r2SCAN+rVV10 gives the band of the bend of OH bonded to Si (mixed with the Si-O stretch of OH bonded to Si; bend of CH bonded to two C and Hf; one mode per cell) at the reacting site after the step O-H* + HfCp2Me2 → O-Hf(C5H5)2Me* + CH4 on Q³ α-cristobalite SiO2(101) surface (4.9 SiOH nm⁻²) (cell covering 1.6 square nanometres) (remark: the product may have lower forms) a relative weight of the specified vibration in the band of 35 %.